With r2SCAN+rVV10, we obtain for a perovskite SrTiO3/LaAlO3 (001) superlattice (P4bm phase, stress-free 2/2 cation-layer sequence, a ≤ b along the pseudocubic axes) (remark: this method missed its lab check; omits the quantum motion that keeps real SrTiO3 non-polar) a soft-mode frequency (E ∥ a) of 154 1/cm, a frequency of the soft mode polarized along b of 154 1/cm, a c-axis soft-mode frequency of 136 1/cm, a fraction of the a-axis ionic permittivity due to the soft mode of 0.41, a soft-mode share of the b-axis lattice permittivity of 0.41 and a relative contribution of the soft mode to the lattice dielectric constant along c of 0.23. With r2SCAN on r2SCAN+rVV10 geometries, we obtain for a Br atom (bonded to Hf of the surface; accepting an H bond from O) of reacted HBr (split into Br (on Hf) and H (on O)) on clean (001) face of HfO2 in the monoclinic phase (adsorbate coverage of 0.95 per nm²) (remark: the surface is metastable, as it has a lower form; other products may be lower) an atoms-in-molecules (AIM) charge on Br in the ground state of -0.65 e, a final-state partial charge on Br from Bader analysis, including the charge of the core hole of 0.09 e and a ΔN_Bader of the adsorbate (core-hole state minus ground state, overestimates charge transfer) of 0.26. With transition-state theory on r2SCAN+rVV10, we obtain for the reaction MoO2Cl2 → MoOCl2* + O* at a full inhibitor layer of butanethiol (bound by BuSH → C4H9* + S* + ½ H2; 2.7 per nm²) on W(110) (clean surface) (1.48 nm² slab cell, gas phase at 10 Pa) (remark: not checked against measurements; from a constrained structure, not a true saddle; the adsorbed precursor is ionized, so this holds only at about one per cell; the inhibitors move aside, over an unknown barrier; with estimated vibrations) a base-10 logarithm of the per-site net rate in s⁻¹ at 250 °C, assuming no competing reactions of 4.2, a base-10 logarithm of the per-site net rate in s⁻¹ at 400 °C, assuming no competing reactions of 4.2 and a base-10 logarithm of the per-site net rate in s⁻¹ at 550 °C, assuming no competing reactions of 4.1. Calculations on the point defect Si_{O} in tetragonal barium metatitanate (P4mm, No. 99) (substitutional site 1b, coordination number 2 with Ti ligands, mean bond length at the site 2.05 Å) with HSE06 (remark: the perfect host is probably unstable at 0 K; the host's gap is unsure) yield a (4+/2+) level relative to the valence band maximum of 3.01 eV and a (4+/2+) level's depth below the conduction band minimum of 0.35 eV. With r2SCAN, we obtain for Au on Zn's site in wurtzite ZnO (P63mc) (charge -1, Au relaxed off the site) a gold–oxygen separation for the 3rd to 4th closest O atoms in the combined coordination environment of Au and its starting site of 2.62 Å and a k_stretch(Au–O) for the 3rd–4th closest O to Au among those adjacent to it or to its initial site of 1.0 eV/Å². With r2SCAN+rVV10, we obtain for the reaction Si-O + H2O → Si-OH + H-O of one molecule with one Si-O bond in MgSiO3 (amorphous) (for one 1.61 Å bond taken as typical, with O (coordinated to 1 Si and 3 Mg, at 82°, 99° and 113° to the bond) displaced from the attacked Si (4-fold coordinated by O)) (remark: this method missed its lab check on reaction energies; a learned potential made the glass; other bonds change too; the search is unsure in glasses with a metal; the attacked bond doesn't fully break) a ΔE_r with respect to the isolated gas molecule and the empty glass host (exothermic if < 0) of 0.91 eV. Calculations on the gas-phase reaction AsH3 + H2O → AsH2(OH) + H2 with transition-state theory on ωB97M-V//PBE0-D3(BJ) (remark: not checked against measurements; the barrier from the reactants' complex may be much higher) yield a log10 of the pseudo-first-order rate coefficient (s⁻¹) at 200 °C under 100 Pa of the co-reactant of -24.0, a log10 of the pseudo-first-order rate coefficient (s⁻¹) at 300 °C under 100 Pa of the co-reactant of -19.2 and a log10 of the pseudo-first-order rate coefficient (s⁻¹) at 400 °C under 100 Pa of the co-reactant of -15.8. Calculations on the formation of SiI* and dmap* from SiIOCH(CH2N(CH3)2)(CH3)* on the Si-terminated (111) facet of NiSi2 (dmap: 1-dimethylamino-2-propoxide) with rev-vdW-DF2 (remark: this method missed its lab check) yield an E_a from the adsorbed reactant of 0.25 eV. With harmonic transition-state theory on r2SCAN+rVV10//rev-vdW-DF2, we obtain for the reaction Mo((CH3)3CN)2(N(CH3)2)2* + O* → Mo((CH3)3CN)2(CH3NCH2)(N(CH3)2)* + OH* on Mo(110) (remark: the same calculation in rev-vdW-DF2 missed its lab check on barriers) a log10 of the forward reaction rate per site in s⁻¹ at unit coverages and 200 °C of -1.6, a log10 of the forward reaction rate per site in s⁻¹ at unit coverages and 300 °C of 0.9, a log10 of the forward reaction rate per site in s⁻¹ at unit coverages and 400 °C of 2.7 and a lg(k_rev/s⁻¹) at 300 °C, site-normalised, unit coverages of 1.6. Calculations on a Ga atom (neighbours O at 1.83, 1.84 and 1.88 Å; nearest metal In at 3.14 Å; 1.79 Å from the defect) with the most spin in its sphere at an O vacancy (charge +1; the missing O was bonded to 2 In and 1 Ga; nearest metals Ga at 1.8 Å, In at 2.1 Å, In at 2.7 Å, In at 2.9 Å and In at 3.7 Å) in amorphous indium gallium oxide with an atomic In:Ga ratio of 3:1 with r2SCAN (remark: not checked against measurements; a learned potential made the glass; this method's Ga and In couplings were 30 to 70% too small in two measured radicals; the isotropic part lacks core polarization; this form is never the stable one in HSE06) yield a ⁶⁹Ga isotropic hyperfine coupling constant of 1781 MHz, a principal ⁶⁹Ga hyperfine coupling constant of smallest magnitude of 1713 MHz, a principal ⁶⁹Ga hyperfine coupling constant of intermediate magnitude of 1715 MHz and a ⁶⁹Ga hyperfine tensor eigenvalue of greatest magnitude of 1915 MHz. With rev-vdW-DF2//r2SCAN+rVV10, we obtain for MoOCl4 adsorbed on bare NiSi(010), in the setting Pnma, whose b is the shortest axis (1.13 nm² cell) (remark: not checked against measurements; the slab has a lower form) a molecular adsorption energy, E(surface + molecule) − E(surface) − E(molecule) of -3.64 eV. With LDA + Kubo-Greenwood on PBEsol geometries, we obtain for randomly distributed O_N substitutional defects in W2N (ditungsten nitride) (I41/amd, No. 141) (concentration 9% on the nitrogen sublattice, 3.1 per 100 sites overall, frozen ions, orientationally averaged) (remark: not checked against measurements) a residual resistivity ρ_0 of 27.8 μΩ·cm and a residual resistivity per unit defect concentration of 8.9 μΩ cm per % of sites. Calculations on O replacing N at the I_1 fault, (0001) plane, in AlN (aluminium nitride) (P63mc, No. 186) (net charge +1 e) with r2SCAN yield a Bader charge of O at the site nearest the fault plane of -1.79 e, a nearest-neighbor distance of O on the site nearest the fault plane of 1.955 Å, a Q_Bader(O), far from the fault of -1.80 e and a d_NN(O) far from the fault of 1.955 Å. Calculations on dissociation of adsorbed C2H2 into 2 adsorbed CH on Rh(111) at a N precoverage of 4.0 nm⁻² (cell cross-section 1.01 nm^2) with RPBE//rev-vdW-DF2 (remark: not checked against measurements) yield a reaction energy at infinite separation of the adsorbed species of -0.12 eV. Calculations on the reaction CH3CH2CH2CH* → CH3CH2CH2C* + H* on Si-terminated NbSi2(10-12) with harmonic transition-state theory on r2SCAN+rVV10//rev-vdW-DF2 (remark: the same calculation in rev-vdW-DF2 missed its lab check on barriers) yield a log10 k_fwd (s⁻¹) at 200 °C of 7.9, a log10 k_fwd (s⁻¹) at 300 °C of 8.8, a log10 k_fwd (s⁻¹) at 400 °C of 9.4 and a lg(k_rev/s⁻¹) at 300 °C, site-normalised, unit coverages of 5.8. Calculations on the ligand transfer F* + Si(CH3)4 → CH3* + SiF(CH3)3, which hands CH3 to a top Al atom (originally bonded to 4 F and 2 O) on a-AlOF (1.39 nm^2 surface supercell) with rev-vdW-DF2//r2SCAN+rVV10 (remark: r2SCAN+rVV10 missed its lab check on barriers; one site of one small amorphous model; the starting site has a lower form) yield an energy barrier from the adsorbed state of 1.98 eV, a saddle-point energy relative to the separated reactants of 1.50 eV, an E_TS − E_products(ads) of 0.94 eV and a max_(i<j) (E_j − E_i) along the reaction path, including desorption of 1.98 eV. Calculations on an isolated slab with 3 metal-atom layers built from bulk P21/c Hf0.5Zr0.5O2 in the (100) orientation (alternating Hf and Zr planes, bare surfaces) with HSE06 on r2SCAN+rVV10 geometries (remark: this method missed its lab check; it may have no barrier to the lower form; only metastable; the k-mesh can miss a band edge) yield an IP (bulk VBM, higher-vacuum-level side) of 8.74 eV and an IE from the bulk valence band edge (lower-E_vac face) of 7.52 eV. With HISS + one-dimensional multiphonon theory with HSE06 coupling, we obtain for the point defect Hg_{Si} in 4H-carborundum (hexagonal Si site, spin moment 2 μB in charge state 0 and 1 μB in charge state -1) (remark: from an extrapolated curve; other routes probably dominate; such values missed their lab check badly, and real capture can be far faster) a σ_p (direct multiphonon, 300 K, q = -1) of 1e-18 cm². With HISS, we obtain for an O vacancy with added N near the interface of amorphous HfO2 on amorphous InGa3Zn2O8 (0.1 Å into the amorphous HfO2 from interface 2) (remark: one site in one model; the defect moves or rebonds away from this site; a lower structure may be missing; includes a wider rearrangement of the stack; its depth differs with its charge; not checked against measurements) a passivation energy with respect to molecular N2 for E_F at midgap of amorphous InGa3Zn2O8 (exothermic < 0) of 1.69 eV and a passivation energy relative to NH3 less 3/2 H2, E_F at midgap of amorphous InGa3Zn2O8 (negative if exothermic) of 2.92 eV. Calculations on the aqueous conversion of [Ce(SO4)(H2O)7]⁺ (dodecahedral, doublet, ligand bound by 1 sulfuryl O) to [Ce(SO4)(H2O)7]⁺ (capped square antiprismatic, doublet, ligand bound by 2 sulfuryl O) (ligand, in any protonation state: sulfate) with r2SCAN-D4/SMD//B3LYP-D4 with no outer waters (remark: not checked against measurements; Ce's f orbital was held fixed, which can move it by several kJ/mol) yield a standard Gibbs free energy change at 25 °C of 2.2 kJ mol⁻¹. With ωB97M-V/SMD//B3LYP-D4, we obtain for the Ga-O bond-breaking step in the aqueous HCl etching of In, Ga, Zn or Sn oxide (e.g. IGZO or ITO, modeled by the Ga(OH)2(H2O)-OZn(OH)(H2O)2 cluster) (1 M pre-complexed etchant, +3 explicit H2O, new metal-ligand bond forms first) (remark: this method missed its lab check; the change with temperature is unreliable; the metal has fewer neighbors than in many solids, so may react far more easily than its film; the metal may hold too few waters; ωB97M-V's barriers on metals are below measured ones; forms with a further bridge, which can be much lower, were left out) a Gibbs energy of activation at 80 °C taken as the largest increase from the reactants or any preceding minimum of 37.2 kJ mol⁻¹ and a lg(k/s⁻¹) per bond from Eyring theory at 80 °C and c(preassociated etchant) = 1 mol/L of 7.4. Calculations on randomly placed interstitial O atoms in Ru2Al3 (I4/mmm) (6.0 per 100 lattice sites, atoms at rest, averaged over directions) with PBEsol + Kubo-Greenwood (remark: not checked against measurements; over 15% unsure, as the sampled cells differ; a cell changed shape, which a film might not allow) yield a residual resistivity ρ_0 of 85.0 μΩ·cm and a residual resistivity per unit defect concentration of 14 μΩ cm per % of sites. Calculations on one Hf atom filling a single Ta vacancy 1.2 Å beneath the Si-terminated (10-12) facet of TaSi2 with r2SCAN+rVV10 on rescaled rev-vdW-DF2 geometries (remark: the same calculation in rev-vdW-DF2 missed its lab check on pure metals) yield a substitution energy of Hf for Ta relative to bulk Hf and bulk Ta of -0.33 eV and a ΔE_seg (this site minus the equivalent site at 4.2 Å depth) of -0.38 eV. Calculations on a C atom (in C2H5Zn; bonded to 2 H, C and Zn) of reacted ZnEt2 (split into C2H5Zn (on Co and Si) and C2H5 (on Si)) on pristine CoSi2(111) terminated by a complete Si–Co–Si triple layer (adsorbate coverage of 0.91 per nm²) with PBEsol ΔSCF on r2SCAN+rVV10 geometries (remark: its lab check passed, but had no case like this; other products may be lower) yield a C 1s core-electron binding energy (CEBE) from E_F on a scale anchored to one measured line of 282.79 eV. Calculations on cyclo[C(CH)CHCHCHCH] adsorbed on Ir(211) with rev-vdW-DF2 yield a net Bader charge of the adsorbate of -0.32 e, an adsorbate-induced work function change, one adsorbate per 1.09 nm² of -0.82 eV and a wavenumber of the stiffest harmonic adsorbate mode of 3105 1/cm. With HSE06 on r2SCAN geometries, we obtain for an O atom (bonded to 3 In and 1 Zn at 1.99 to 2.37 Å) in amorphous indium zinc oxide with an atomic In:Zn ratio of 2:1 (defect-free, melt-quenched sample 1) (remark: such values missed their lab check; a learned potential made the glass) a ¹⁷O quadrupole coupling constant (C_Q) of -1.84 MHz. Calculations on the point defect Ru_{Zr} in ZrO2 (zirconium(IV) oxide) (Pca21, No. 29) with r2SCAN with HSE06 band edges (remark: a charge may not be stable; the carriers may be the host's own) yield a highest thermodynamically stable charge state of 4 e. With r2SCAN + transition-state theory with r2SCAN vibrations, we obtain for Ru2Si (Pnma) (stoichiometric crystal) (remark: this method missed its lab check on diffusion in compounds; a lower path may exist) a diffusion activation energy Q of Ru along [010] for net transport, not tracer diffusion, at 300 °C of 3.00 eV, a lg D of Ru parallel to b at 100 °C, mass-transport diffusivity rather than tracer diffusivity, D in cm² s⁻¹ of -41.3, a lg D of Ru parallel to b at 300 °C, mass-transport diffusivity rather than tracer diffusivity, D in cm² s⁻¹ of -27.1, a lg D of Ru parallel to b at 400 °C, mass-transport diffusivity rather than tracer diffusivity, D in cm² s⁻¹ of -23.2, a D_0,b(Ru), net-transport diffusion coefficient, not tracer of 0.2 cm²/s and an activation volume ΔV* of the net-transport diffusion coefficient of Ru along b (not the tracer coefficient) of 0.88 atomic volumes. With ωB97M-V//ωB97X-D3(BJ), we obtain for the gas-phase reaction HfCp2Cl2 + cyclo[OSiH2OSiH2] → Hf(OSiH2OSiH2Cl)Cp2Cl (second reactant: a molecular model of a siloxane ring of two Si; surface modeled: silica) (remark: not checked against measurements) a molar reaction enthalpy Δ_rH at T = 298 K of -121.2 kJ mol⁻¹, a reaction Gibbs energy Δ_rG at 100 °C and 1 bar of -62.7 kJ mol⁻¹, a reaction Gibbs energy Δ_rG at 200 °C and 1 bar of -45.4 kJ mol⁻¹, a reaction Gibbs energy Δ_rG at 300 °C and 1 bar of -28.0 kJ mol⁻¹ and a reaction Gibbs energy Δ_rG at 400 °C and 1 bar of -10.6 kJ mol⁻¹. With DD-RSH-CAM, we obtain for Zn on Ga's site in zinc-blende GaSb (F-43m) (remark: this method missed its lab check) a highest thermodynamically stable charge state of 0.00 e and a lowest stable charge state q of -1 e. Calculations on SrAg (Pnma, No. 62) (structure optimized with r2SCAN, axes chosen so that a > c > b) with PBEsol yield a ballistic-limit conductance per cross-sectional area, current crossing the (001) plane of 0.278 ×10¹⁵ S/m², a ballistic-limit conductance per cross-sectional area, current crossing the (100) plane of 0.334 ×10¹⁵ S/m², a ballistic-limit conductance per cross-sectional area, current crossing the (010) plane of 0.366 ×10¹⁵ S/m², a ballistic-limit conductance per cross-sectional area, current crossing the (110) plane of 0.387 ×10¹⁵ S/m², a ballistic-limit conductance per cross-sectional area, current crossing the (101) plane of 0.286 ×10¹⁵ S/m² and a ballistic-limit conductance per cross-sectional area, current crossing the (011) plane of 0.346 ×10¹⁵ S/m². Calculations on As on In's site in free-standing monolayer InSe with HSE06 (remark: not checked against measurements) yield a formation enthalpy of the neutral defect relative to solid As and solid In of 2.26 eV.